[r2SCAN+rVV10] LiGe2Br5 (11-4) (#8): surface formation energy = 0.20 J m⁻²
[r²SCAN] Mg2InGa4 (101) (#139): surface formation energy = 0.73 J m⁻²
[r²SCAN] Mg2TiO3 (R-3m), (01-15) surface (remark: may be polar): surface formation energy = 1.50 J m⁻²
[r²SCAN] MgAlIrS4 (Imma), (013) surface (remark: may be polar): surface formation energy = 0.98 J m⁻²
[r²SCAN] KGa3Al2SnP6 (11-26) (#160) (remark: may be polar): surface formation energy = 0.84 J m⁻²
[r²SCAN] VPd3 (30-31) (#194): surface formation energy = 1.81 J m⁻²
[r²SCAN] CuNb3O8 (101) (#14): surface formation energy = 0.83 J m⁻²
[r²SCAN] MgSiN2 (010) (#33): surface formation energy = 2.04 J m⁻²
[r²SCAN] Sr4La5C18 (110) (#123): surface formation energy = 0.52 J m⁻²
[r²SCAN] Ti5Ge2N8 (R-3m), (0001) surface: surface formation energy = 0.06 J m⁻²
[r²SCAN] Rb3As4OBr2Cl4F7 (1-21) (#1): surface formation energy = 0.09 J m⁻²
[r2SCAN+rVV10] TlPb4LaSe6 (103) (#141): surface formation energy = 0.44 J m⁻²
[r2SCAN+U] Nb3V3O8 (100) (#10): surface formation energy = 1.66 J m⁻²
[r²SCAN] Ta3W2Al (110) (#123): surface formation energy = 2.67 J m⁻²
[r2SCAN+rVV10] NaThSb2 (211) (#57): surface formation energy = 0.62 J m⁻²
[r²SCAN] CaIrSi3 (103) (#107): surface formation energy = 1.34 J m⁻²
[r2SCAN+rVV10] BaIn2Te2 (0001) (#166): surface formation energy = 0.34 J m⁻²
[r²SCAN] Nb2ReO3 (P4/mmm), (111) surface: surface formation energy = 1.34 J m⁻²
[r²SCAN] IrB (P-6m2), (11-21) surface: surface formation energy = 1.93 J m⁻²
[r²SCAN] Cs8AlO4 (100) (#72): surface formation energy = 0.08 J m⁻²
[r²SCAN] Li4CaLaInTe2 (P4/nmm), (001) surface: surface formation energy = 0.31 J m⁻²
[r²SCAN] Ca2Pb (112) (#62): surface formation energy = 0.71 J m⁻²
[r²SCAN] SrCuB3As (116) (#139): surface formation energy = 1.23 J m⁻²
[r²SCAN] WMo2Tc3Al (107) (#123): surface formation energy = 2.91 J m⁻²
[r²SCAN] Y2BiO (111) (#129): surface formation energy = 0.86 J m⁻²
[r2SCAN+rVV10] CuSiPS (01-18) (#160) (remark: may be polar): surface formation energy = 1.00 J m⁻²
[r²SCAN] Hf2ZrN (Cmmm), (010) surface: surface formation energy = 2.57 J m⁻²
[r²SCAN] CeV4O12 (I41/acd), (101) surface: surface formation energy = 0.56 J m⁻²
[r2SCAN+rVV10] Ag3TaTe4 (310) (#215) (remark: may be polar): surface formation energy = 0.54 J m⁻²
[r²SCAN] Na6LaSb3 (0001) (#166) (remark: may be polar): surface formation energy = 0.46 J m⁻²
[r²SCAN] BeGa2O4 (321) (#122) (remark: may be polar): surface formation energy = 1.67 J m⁻²
[r²SCAN] Mo6OsGe (210) (#200): surface formation energy = 2.84 J m⁻²